{"compound": "MoO2(NH2)Br2(ad) → MoO2(NH2)Br(ad) + Br(ad) on β-Mo2N(001) (Mo/N-terminated)", "method": "rev-vdW-DF2", "remark": "this method missed its lab check", "energy barrier for the surface reaction from the adsorbed initial state [eV]": 0.08}
{"compound": "surface reaction Al(N(CH3)2)F(ads) → Al(N(CH3)2)(ads) + F(ads) on IrAl(110) with Al/Ir termination", "method": "RPBE//rev-vdW-DF2", "energy barrier for the surface reaction from the adsorbed initial state [eV]": 0.99}
{"compound": "reaction Mo(N(CH3)2)4* → Mo(N(CH3)2)3* + N(CH3)2* on Si-terminated tetragonal MoSi2(112) precovered with 15.7 Si per nm²", "system": "lateral cell area: 1.65 nm²", "method": "optB88-vdW//rev-vdW-DF2", "remark": "the same calculation in rev-vdW-DF2 missed its lab check on clean surfaces' barriers; the surface itself rearranges; the layer rearranges into a lower form than its reference; an adsorbed state may be short-lived; the barrier may be too high, as the path starts above the reactants' lowest state; the search may have missed a lower arrangement of the layer; the layer is metastable", "energy barrier for the surface reaction from the adsorbed initial state [eV]": 1.06}
{"compound": "reaction Ni(EtCp)2* → Ni(cyclo[C(CHCH3)CHCHCHCH])(EtCp)* + H* on Ni/Si-terminated NiSi(111)", "method": "optB88-vdW//rev-vdW-DF2", "remark": "the same calculation in rev-vdW-DF2 missed its lab check", "energy barrier for the surface reaction from the adsorbed initial state [eV]": 0.94, "apparent activation energy relative to the gas-phase reactant [eV]": -1.27}
{"compound": "CH3C(C)CHC(CH3)CHO* dissociation to CH3C(C)CHC(CH3)CO* + H* at the (0001) surface of ruthenium", "method": "r²SCAN+rVV10//rev-vdW-DF2", "remark": "the same calculation in rev-vdW-DF2 missed its lab check", "energy barrier for the surface reaction from the adsorbed initial state [eV]": 0.10}
{"compound": "surface reaction AlH(CH3)2(a) → Al(CH3)2(a) + H(a) on the Al termination of θ-CuAl2(001) in the presence of preadsorbed Cu (21.9 atoms per nm²)", "system": "lateral cell area: 1.46 nm²", "method": "rev-vdW-DF2", "remark": "this method missed its lab check on clean surfaces' barriers; the surface itself rearranges; the layer rearranges into a lower form than its reference; it may split as it lands; the layer has a lower arrangement that the search missed; the barrier may be too high, as the path starts above the reactants' lowest state; counts from the reactant's rearranged layer; the layer is metastable; the top lies below the separated reactants or products", "energy barrier for the surface reaction from the adsorbed initial state [eV]": 0.38}
{"compound": "SiI3CH3* decomposition to CH3* + SiI3* on an Si-terminated PtSi(011) slab with axes labelled so that b < a < c", "method": "RPBE//rev-vdW-DF2", "remark": "only an estimate, as no saddle converged; further bonds break past the saddle; the reactant is unbound in this method, so this means little", "energy barrier for the surface reaction from the adsorbed initial state [eV]": 1.27}
{"compound": "the reaction SiClF* → SiCl* + F* on Ni-terminated δ-Ni2Si(100) (axes b < a < c)", "method": "rev-vdW-DF2", "remark": "this method missed its lab check", "energy barrier for the surface reaction from the adsorbed initial state [eV]": 1.04}
{"compound": "SiF2N(CH3)2* decomposition to N(CH3)2* + SiF2* on an Si-terminated IrSi(011) slab with axes labelled so that b < a < c", "method": "optB88-vdW//rev-vdW-DF2", "remark": "the same calculation in rev-vdW-DF2 missed its lab check", "energy barrier for the surface reaction from the adsorbed initial state [eV]": 0.55}
{"compound": "SiHBr2* dissociation to SiBr2* + H* at the (111) surface of molybdenum", "method": "optB88-vdW//rev-vdW-DF2", "remark": "the same calculation in rev-vdW-DF2 missed its lab check; the path may rise further; only an estimate, as no saddle converged; further bonds break past the saddle", "energy barrier for the surface reaction from the adsorbed initial state [eV]": 0.21}
{"compound": "dissociation of adsorbed CHC into adsorbed C2 and H on the N/Ti-terminated TiN(100) surface", "method": "optB88-vdW//rev-vdW-DF2", "remark": "the same calculation in rev-vdW-DF2 missed its lab check", "energy barrier for the surface reaction from the adsorbed initial state [eV]": 2.15}
{"compound": "TaNF* decomposition to TaF* + N* on the N termination of ε-TaN(10-11)", "method": "rev-vdW-DF2", "remark": "this method missed its lab check; the saddle has no imaginary mode on a rigid slab", "energy barrier for the surface reaction from the adsorbed initial state [eV]": 1.37}